Calculated properties

formula  space group  case  method  remark  result
orthorhombic AlIn$_{2}$Sb$_{3}$  Imm2, No. 44  uniaxial [100] strain of +2%, laterally clamped  HSE06  -  near-Fermi-level density of states (DOS, window half-width ≈ 0.4 eV) 0.289 states/eV per atom
monoclinic Co$_{2}$Ru$_{4}$Ni$_{6}$Cu$_{3}$  C2/m, No. 12  -  HSE06  doubtful: the run may have ended in a false, metastable or unconverged electronic or spin state  near-Fermi-level density of states (DOS, window half-width ≈ 0.4 eV) 0.406 states/eV per atom; spin polarisation near the Fermi level -0.85 %; maximum local spin moment 2.201 Bohr magnetons
hexagonal VPtAl  P6$_{3}$/mmc, No. 194  alternating spin-up and spin-down (10$\bar{1}$0) planes  optPBE-vdW  -  near-Fermi-level density of states (DOS, window half-width ≈ 0.4 eV) 1.054 states/eV per atom; ΔE with respect to the FM-initialized state -7.77 meV per V atom
GeIrF6  R-3  -  MS-B86bl  -  near-Fermi-level density of states (DOS, window half-width ≈ 0.4 eV) 0.288 states/eV per atom